Calculated properties

[r²SCAN] Al4C2.25Si0.75 (R-3m), random alloy (remark: The cell didn't keep the structure that is given, since its atoms moved up to 1.3 Å from their sites, so its values are those of a distorted form): volume = 13.5 A^3/atom
[r²SCAN] B0.133Ga0.867N (P6_3mc, hexagonal), random substitutional alloy: volume = 10.6 A^3/atom
[r²SCAN] Sc5Hf3N8 (R-3m, rhombohedral): volume = 11.4 A^3/atom
[r²SCAN] Cu0.25Zn0.75WO4 (P2/c, monoclinic), random substitutional alloy: volume = 11.0 A^3/atom
[r²SCAN] Co2FeGa0.5Si0.5 (Fm-3m), random alloy: volume = 11.2 A^3/atom
[r2SCAN+rVV10] AgCd2GaTe4 (I-42m, tetragonal): volume = 32.3 A^3/atom
[r2SCAN+rVV10] Ti0.641Zr0.359S2 (P-3m1), random alloy: volume = 20.6 A^3/atom
[r2SCAN+U] NiMn0.25Ti0.75O3 (R-3, rhombohedral), random substitutional alloy: volume = 10.0 A^3/atom